According to Ziman's formula (on r2SCAN's electron-phonon coupling, with PBEsol's spin-orbit correction), C49 HfSi2 [Cmcm, #63] (spin-orbit: if heavy) has a (1/ρ)(dρ/dT) of the phonon-limited resistivity at 300 K in r2SCAN with any SOC correction of 0.401 % per K. At the Ziman's formula (on r2SCAN's electron-phonon coupling, with PBEsol's spin-orbit correction) level, ScHfN2 [I41/amd] shows a (1/ρ)(dρ/dT) of the phonon-limited resistivity at 300 K in r2SCAN with any SOC correction of 0.476 % per K. According to Ziman's formula (on r2SCAN's electron-phonon coupling, with PBEsol's spin-orbit correction), Hf3C2O [P-3m1] (spin-orbit: if heavy) has a (1/ρ)(dρ/dT) of the phonon-limited resistivity at 300 K in r2SCAN with any SOC correction of 0.423 % per K. At the Ziman's formula (on r2SCAN's electron-phonon coupling, with PBEsol's spin-orbit correction) level, ScZrSb2 [P4/mmm, #123] (spin-orbit: if heavy) shows a (1/ρ)(dρ/dT) of the phonon-limited resistivity at 300 K in r2SCAN with any SOC correction of 0.353 % per K. According to Ziman's formula (on r2SCAN's electron-phonon coupling, with PBEsol's spin-orbit correction), TaMo2N [P4/nmm, #129] (spin-orbit: if heavy) has a (1/ρ)(dρ/dT) of the phonon-limited resistivity at 300 K in r2SCAN with any SOC correction of 0.381 % per K. At the Ziman's formula (on r2SCAN's electron-phonon coupling, with PBEsol's spin-orbit correction) level, InSb-IV [Cmcm, #63] shows a (1/ρ)(dρ/dT) of the phonon-limited resistivity at 300 K in r2SCAN with any SOC correction of 0.340 % per K. According to Ziman's formula (on r2SCAN's electron-phonon coupling, with PBEsol's spin-orbit correction), LuNiSi3 [Cmmm] (spin-orbit: if heavy) has a (1/ρ)(dρ/dT) of the phonon-limited resistivity at 300 K in r2SCAN with any SOC correction of 0.376 % per K. At the Ziman's formula (on r2SCAN's electron-phonon coupling, with PBEsol's spin-orbit correction) level, LaInBiSb [C2/m, #12] (spin-orbit: if heavy) shows a (1/ρ)(dρ/dT) of the phonon-limited resistivity at 300 K in r2SCAN with any SOC correction of 0.342 % per K. At the Ziman's formula (on r2SCAN's electron-phonon coupling, with PBEsol's spin-orbit correction) level, Sc3P2Te [P-3m1, #164] (spin-orbit: if heavy) shows a (1/ρ)(dρ/dT) of the phonon-limited resistivity at 300 K in r2SCAN with any SOC correction of 0.398 % per K. At the Ziman's formula (on r2SCAN's electron-phonon coupling, with PBEsol's spin-orbit correction) level, Th4C3Sb [R-3m, #166] (spin-orbit: if heavy) shows a (1/ρ)(dρ/dT) of the phonon-limited resistivity at 300 K in r2SCAN with any SOC correction of 0.385 % per K. At the Ziman's formula (on r2SCAN's electron-phonon coupling, with PBEsol's spin-orbit correction) level, Na2ScIn3Te6 [R-3m, #166] (spin-orbit: if heavy) shows a (1/ρ)(dρ/dT) of the phonon-limited resistivity at 300 K in r2SCAN with any SOC correction of 0.342 % per K. At the Ziman's formula (on r2SCAN's electron-phonon coupling, with PBEsol's spin-orbit correction) level, Ta3BC2 [P-3m1] (spin-orbit: if heavy) shows a (1/ρ)(dρ/dT) of the phonon-limited resistivity at 300 K in r2SCAN with any SOC correction of 0.408 % per K. According to Ziman's formula (on r2SCAN's electron-phonon coupling, with PBEsol's spin-orbit correction), D022 TaNi3 [I4/mmm] (spin-orbit: if heavy) has a (1/ρ)(dρ/dT) of the phonon-limited resistivity at 300 K in r2SCAN with any SOC correction of 0.374 % per K. At the Ziman's formula (on r2SCAN's electron-phonon coupling, with PBEsol's spin-orbit correction) level, Sc5Sn3O [P63/mcm] (spin-orbit: if heavy) shows a (1/ρ)(dρ/dT) of the phonon-limited resistivity at 300 K in r2SCAN with any SOC correction of 0.371 % per K. According to Ziman's formula (on r2SCAN's electron-phonon coupling, with PBEsol's spin-orbit correction), NbGeSb [P4/nmm] (spin-orbit: if heavy) has a (1/ρ)(dρ/dT) of the phonon-limited resistivity at 300 K in r2SCAN with any SOC correction of 0.373 % per K. At the Ziman's formula (on r2SCAN's electron-phonon coupling, with PBEsol's spin-orbit correction) level, Ni2PtSn4 [R-3m] (spin-orbit: if heavy) shows a (1/ρ)(dρ/dT) of the phonon-limited resistivity at 300 K in r2SCAN with any SOC correction of 0.353 % per K. According to Ziman's formula (on r2SCAN's electron-phonon coupling, with PBEsol's spin-orbit correction), Hf2CdN [P63/mmc, #194] (spin-orbit: if heavy) has a (1/ρ)(dρ/dT) of the phonon-limited resistivity at 300 K in r2SCAN with any SOC correction of 0.379 % per K. At the Ziman's formula (on r2SCAN's electron-phonon coupling, with PBEsol's spin-orbit correction) level, HfTiN [Cmmm, #65] (spin-orbit: if heavy) shows a (1/ρ)(dρ/dT) of the phonon-limited resistivity at 300 K in r2SCAN with any SOC correction of 0.423 % per K. According to Ziman's formula (on r2SCAN's electron-phonon coupling, with PBEsol's spin-orbit correction), ThB4 [P4/mbm] (spin-orbit: if heavy) has a (1/ρ)(dρ/dT) of the phonon-limited resistivity at 300 K in r2SCAN with any SOC correction of 0.538 % per K. At the Ziman's formula (on r2SCAN's electron-phonon coupling, with PBEsol's spin-orbit correction) level, CaZnBi2 [I4/mmm] shows a (1/ρ)(dρ/dT) of the phonon-limited resistivity at 300 K in r2SCAN with any SOC correction of 0.340 % per K. According to Ziman's formula (on r2SCAN's electron-phonon coupling, with PBEsol's spin-orbit correction), ZrTaB4 [R-3m, #166] has a (1/ρ)(dρ/dT) of the phonon-limited resistivity at 300 K in r2SCAN with any SOC correction of 0.485 % per K. At the Ziman's formula (on r2SCAN's electron-phonon coupling, with PBEsol's spin-orbit correction) level, HfZr2Pd3Pt6 [P4/mmm, #123] (spin-orbit: if heavy) shows a (1/ρ)(dρ/dT) of the phonon-limited resistivity at 300 K in r2SCAN with any SOC correction of 0.355 % per K.